Computed values

a-SiO₂ (4.1 OH/nm²), band of the symmetric N-C stretch of CH3 bonded to N (one mode per cell) at the reacting site after the step O-H* + SiMe3(NMe2) → O-SiMe2(NMe2)* + CH4, 1.5 nm² supercell | PBEsol (remark: not checked against measurements; one small patch, and a learned potential made the glass; the product may have lower forms) | integrated IR absorption intensity per cell, polarised along the surface normal 7.4 km/mol
dimerized Si(100)-(2×1) slab with one Si–NH₂ and one Si–H bond per dimer (all Si–NH₂ on the same side of the row), band of the N-C stretch of CH2 bonded to C and N (mixed with the N-C stretch of CH3 bonded to N; the higher in wavenumber of 2 such; 3 modes per cell) at the reacting site after the step N-H* + Hf(NEtMe)4 → N-Hf(NEtMe)3* + HNEtMe, 1.2 nm² supercell | rev-vdW-DF2 (remark: not checked against measurements; the product may have lower forms) | integrated IR absorption intensity per cell, polarised along the surface normal 9.2 km/mol